First-principles data

According to LAK on r2SCAN+rVV10 geometries, 2H-phase WS2 (P63/mmc) with 4.17% Os-for-W substitution (dopant concentration 7.7×10²⁰ cm⁻³) (bulk layered crystal, periodic neutral dopants, undoped r2SCAN+rVV10 lattice, site symmetry mm2, no SOC) (remark: not checked against measurements) has an energy of the lowest split conduction-band-edge level in the doped crystal relative to the undoped edge of -0.243 eV, a spectral weight (split conduction band edge, lowest level) of 14 %, a ΔE of the second-lowest split CBM level (doped minus undoped) of -0.166 eV, a spectral weight of the first excited sublevel of the split conduction band minimum (CBM) of 12 %, a doping-induced conduction band edge shift ΔEc for the third split level from the bottom of -0.030 eV and a weight of the third-lowest level split from the CBM of 35 %.

According to HSE06 on r2SCAN geometries, Sb-doped InGaZnO4 (R3m, 25% of Zn sites substituted, 3.1×10²¹ cm⁻³) (layer-segregated Ga–Zn crystal, periodic neutral dopants, host r2SCAN lattice, Wyckoff site symmetry 1, SOC off) (remark: not checked against measurements; the host is distorted throughout the cell; another form is close in energy, and other methods may prefer it) has an energy of the lowest split conduction-band-edge level in the doped crystal relative to the undoped edge of -2.343 eV, a spectral weight (split conduction band edge, lowest level) of 30 %, a ΔE of the second-lowest split CBM level (doped minus undoped) of 0.484 eV and a spectral weight of the first excited sublevel of the split conduction band minimum (CBM) of 62 %.

At the HSE06 on r2SCAN geometries level, Pmc21 MgZnO2 doped with 1.3×10^21 cm^-3 Zr on Zn sites (6.25% substitution) (non-SOC calculation, ordered alloy host at its undoped r2SCAN lattice constants, periodic neutral impurity array) (remark: not checked against measurements; the conduction band edge is ill-defined) shows an energy of the lowest split conduction-band-edge level in the doped crystal relative to the undoped edge of -0.764 eV, a spectral weight (split conduction band edge, lowest level) of 58 %, a ΔE of the second-lowest split CBM level (doped minus undoped) of 0.904 eV and a spectral weight of the first excited sublevel of the split conduction band minimum (CBM) of 36 %.

At the LAK on r2SCAN geometries level, Zn2SnO4 (P4122) with Ge on 12.5% of the Zn sites (3.1×10²¹ cm⁻³) (periodic array of neutral dopants, site beside 4 O, at the undoped r2SCAN lattice, site symmetry 2, no spin-orbit coupling) (remark: not checked against measurements; another form is close in energy, and other methods may prefer it; the conduction band edge is ill-defined) shows an energy of the lowest split conduction-band-edge level in the doped crystal relative to the undoped edge of -1.298 eV, a spectral weight (split conduction band edge, lowest level) of 57 %, a ΔE of the second-lowest split CBM level (doped minus undoped) of 1.061 eV and a spectral weight of the first excited sublevel of the split conduction band minimum (CBM) of 39 %.

According to TASK on r2SCAN geometries, SiGe (F-43m) with V replacing 1.56% of the Ge atoms (3.7×10²⁰ cm⁻³) (non-SOC calculation, ordered alloy host at its undoped r2SCAN lattice constants, periodic neutral impurity array) (remark: not checked against measurements) has an energy shift upon doping of the lowest majority-spin level of the split conduction band minimum of -0.009 eV, a spectral weight of the lowest majority-spin level of the split conduction band minimum of 51 %, an energy shift upon doping of the second-lowest majority-spin level of the split conduction band minimum of 0.140 eV and a majority-spin weight of the second-lowest level split from the CBM of 39 %.

At the LAK on r2SCAN+rVV10 geometries level, 2H-phase MoTe2 (P63/mmc) with 2.08% O-for-Te substitution (dopant concentration 5.4×10²⁰ cm⁻³) (ordered uncharged dopants in a bulk layered crystal, r2SCAN+rVV10-optimized lattice of the undoped material, spin-orbit effects ignored) (remark: not checked against measurements) shows an energy of the lowest split conduction-band-edge level in the doped crystal relative to the undoped edge of 0.018 eV, a spectral weight (split conduction band edge, lowest level) of 66 %, a ΔE of the second-lowest split CBM level (doped minus undoped) of 0.091 eV and a spectral weight of the first excited sublevel of the split conduction band minimum (CBM) of 27 %.

According to LAK on r2SCAN geometries, 4H-SiC (P63mc) with Be on 6.25% of the C sites (3.0×10²¹ cm⁻³) (periodic array of neutral dopants, site beside 4 Si (quasi-cubic), at the undoped r2SCAN lattice, site symmetry 3m, no spin-orbit coupling) (remark: not checked against measurements; another form is close in energy, and other methods may prefer it) has an energy shift of the lowest minority-spin split CBM level relative to the undoped host of -0.032 eV, a minority-spin spectral weight of the lowest CBM sublevel of 48 %, a doping-induced shift of the second-lowest level of the split conduction band edge (minority spin) of 0.378 eV, a spectral weight of the second-lowest minority-spin level derived from the conduction-band edge of 26 %, a shift on doping of the third-lowest level of the split conduction band edge (minority spin) of 0.496 eV and a spectral weight of the third-lowest level into which the conduction band edge splits, minority spin of 19 %.

According to HSE06 on r2SCAN geometries, Si3Ge (P-4m2) with Se on 6.25% of the Ge sites (7.5×10²⁰ cm⁻³) (ordered alloy, periodic array of neutral dopants, at the undoped r2SCAN lattice, no spin-orbit coupling) (remark: not checked against measurements; its carriers are neither clearly free nor bound; the conduction band edge is ill-defined) has an energy of the lowest split conduction-band-edge level in the doped crystal relative to the undoped edge of -0.460 eV, a spectral weight (split conduction band edge, lowest level) of 68 %, a ΔE of the second-lowest split CBM level (doped minus undoped) of 0.217 eV and a spectral weight of the first excited sublevel of the split conduction band minimum (CBM) of 22 %.

At the HSE06 on r2SCAN geometries level, GaAlAs2 (P-4m2) with Se on 6.25% of the As sites (1.4×10²¹ cm⁻³) (ordered alloy, periodic array of neutral dopants, at the undoped r2SCAN lattice, no spin-orbit coupling) (remark: not checked against measurements) shows an energy of the lowest split conduction-band-edge level in the doped crystal relative to the undoped edge of -0.179 eV, a spectral weight (split conduction band edge, lowest level) of 48 %, a ΔE of the second-lowest split CBM level (doped minus undoped) of -0.058 eV and a spectral weight of the first excited sublevel of the split conduction band minimum (CBM) of 50 %.

At the TASK on r2SCAN geometries level, 3.0×10²¹ cm⁻³ Mn-doped SiC (polytype 4H, P63mc, C-site dopant fraction 6.25%) (periodic array of neutral dopants, site beside 4 Si (hexagonal), at the undoped r2SCAN lattice, site symmetry m, no spin-orbit coupling) (remark: not checked against measurements; another form is close in energy, and other methods may prefer it; the conduction band edge is ill-defined) shows an energy shift of the lowest minority-spin split CBM level relative to the undoped host of -0.632 eV, a minority-spin spectral weight of the lowest CBM sublevel of 24 %, a doping-induced shift of the second-lowest level of the split conduction band edge (minority spin) of 0.140 eV, a spectral weight of the second-lowest minority-spin level derived from the conduction-band edge of 22 %, a shift on doping of the third-lowest level of the split conduction band edge (minority spin) of 0.236 eV and a spectral weight of the third-lowest level into which the conduction band edge splits, minority spin of 29 %.

At the HSE06 on r2SCAN geometries level, 4H-SiC:S (P63mc, 1.56% of Si sites, [S] = 7.6×10²⁰ cm⁻³) (neutral charge state, periodic dopant images, hexagonal site coordinated by 4 C, cell held at the pristine r2SCAN lattice, point symmetry m (Cs), SOC neglected) (remark: not checked against measurements; another form is close in energy, and other methods may prefer it) shows an energy of the lowest split conduction-band-edge level in the doped crystal relative to the undoped edge of -0.084 eV, a spectral weight (split conduction band edge, lowest level) of 23 %, a ΔE of the second-lowest split CBM level (doped minus undoped) of -0.029 eV, a spectral weight of the first excited sublevel of the split conduction band minimum (CBM) of 30 %, a doping-induced conduction band edge shift ΔEc for the third split level from the bottom of 0.048 eV and a weight of the third-lowest level split from the CBM of 26 %.

According to r2SCAN, Si-doped GaAlAs2 (P-4m2, 1.4×10²¹ cm⁻³, 12.5% of Ga sites substituted) (non-SOC calculation, ordered alloy host at its undoped r2SCAN lattice constants, periodic neutral impurity array) (remark: not checked against measurements) has an energy of the lowest split conduction-band-edge level in the doped crystal relative to the undoped edge of -0.293 eV, a spectral weight (split conduction band edge, lowest level) of 47 %, a ΔE of the second-lowest split CBM level (doped minus undoped) of -0.096 eV and a spectral weight of the first excited sublevel of the split conduction band minimum (CBM) of 49 %.

At the LAK on r2SCAN+rVV10 geometries level, 2H-phase MoS2 (P63/mmc) with 4.17% Zr-for-Mo substitution (dopant concentration 7.7×10²⁰ cm⁻³) (ordered uncharged dopants in a bulk layered crystal, r2SCAN+rVV10-optimized lattice of the undoped material, spin-orbit effects ignored) (remark: not checked against measurements; its carriers just fill a band of the ordered array, and might be free in a random alloy) shows an energy of the lowest split conduction-band-edge level in the doped crystal relative to the undoped edge of -0.030 eV, a spectral weight (split conduction band edge, lowest level) of 24 %, a ΔE of the second-lowest split CBM level (doped minus undoped) of 0.031 eV, a spectral weight of the first excited sublevel of the split conduction band minimum (CBM) of 34 %, a doping-induced conduction band edge shift ΔEc for the third split level from the bottom of 0.088 eV and a weight of the third-lowest level split from the CBM of 36 %.

According to LAK on r2SCAN+rVV10 geometries, heavily Cl-doped γ-InSe (R3m), [Cl] = 1.1×10²¹ cm⁻³ (6.25% of Se sites) (layered bulk, periodic neutral impurities, site with 3 In neighbors in the layer's upper half (z), cell held at the host r2SCAN+rVV10 lattice, SOC neglected) (remark: not checked against measurements; the conduction band edge is ill-defined) has an energy shift upon doping of the lowest majority-spin level of the split conduction band minimum of -0.511 eV, a spectral weight of the lowest majority-spin level of the split conduction band minimum of 31 %, an energy shift upon doping of the second-lowest majority-spin level of the split conduction band minimum of 0.037 eV and a majority-spin weight of the second-lowest level split from the CBM of 65 %.